Computed values

- La3TlC [Pm-3m], r2SCAN structure: HSE06 ρ₀ × λ, isotropic constant electron mean free path 49.3 ×10⁻¹⁶ Ω m²
- KRh2As2 [#139], r2SCAN structure: LAK ρ₀λ product along a (constant mean free path approximation) 17.6 ×10⁻¹⁶ Ω m², c-axis ρ₀λ figure of merit in the constant-mean-free-path approximation 150 ×10⁻¹⁶ Ω m², ρλ (constant λ, from direction-averaged σ) 25.0 ×10⁻¹⁶ Ω m²
- YRh2Si [#194], r2SCAN structure: PBEsol ρ₀λ product along a (constant mean free path approximation) 57.2 ×10⁻¹⁶ Ω m², c-axis ρ₀λ figure of merit in the constant-mean-free-path approximation 11.7 ×10⁻¹⁶ Ω m², ρλ (constant λ, from direction-averaged σ) 24.8 ×10⁻¹⁶ Ω m²
- NbRh3 [Pm-3m]: RPBE (remark: not checked against measurements) ρ₀ × λ, isotropic constant electron mean free path 9.44 ×10⁻¹⁶ Ω m²